Calculated properties

According to AM05, aluminum-site palladium in A15 AlNb₃ (space group #223) (1 out of 16) has a density of states within about 0.4 eV of the Fermi level of 1.222 states/eV per atom. At the hybrid DFT (HSE06) level, the neutral selenium self-interstitial in La₅Pb₃Se (space group #193) (periodic cell with 36 atoms) shows a density of states within about 0.4 eV of the Fermi level of 0.484 states/eV per atom. At the DFT (r2SCAN) level, Sc3Ti2TaN6 (space group C2/m) shows a density of states within about 0.4 eV of the Fermi level of 0.326 states/eV per atom. According to HISS, niobium-site vanadium in Co₃NbTi₂ (space group #15) (1 out of 4) has a density of states within about 0.4 eV of the Fermi level of 0.251 states/eV per atom. According to DFT-PBEsol, As₂B₅N₃ (space group #8) has a density of states within about 0.4 eV of the Fermi level of 0.041 states/eV per atom. According to WC, Ge₄Nb₃Ni₄W (space group #6) has a density of states within about 0.4 eV of the Fermi level of 0.577 states/eV per atom. According to DFT-PBEsol, platinum-site palladium (site 3 of 3) in Co₃Pt₅ (space group #123) (5% Pd-doped) has a density of states within about 0.4 eV of the Fermi level of 1.089 states/eV per atom, a spin polarisation near the Fermi level of -46.08 %, a net spin moment of the cell of 29.82 μB and a largest spin moment on one atom of 1.978 μB. At the DFT-PBEsol level, LaNiSc₂ (space group #123) shows a density of states within about 0.4 eV of the Fermi level of 1.146 states/eV per atom. At the vdW-DF2 level, GaSiSr (space group #109) shows a density of states within about 0.4 eV of the Fermi level of 0.444 states/eV per atom. At the DFT (r2SCAN) level, Si substituting for Sb in Rh4Zn3Sb (space group I4/mmm) (1 in 4) shows a density of states within about 0.4 eV of the Fermi level of 0.250 states/eV per atom. At the DFT (r2SCAN) level, a neutral Mg vacancy in MgScGa (space group P31m) (27-atom cell) shows a density of states within about 0.4 eV of the Fermi level of 0.436 states/eV per atom. At the BEEF-vdW level, a neutral interstitial boron atom in Au₃Ca₂SnZn₄ (space group #115) (periodic cell with 30 atoms) shows a density of states within about 0.4 eV of the Fermi level of 0.398 states/eV per atom.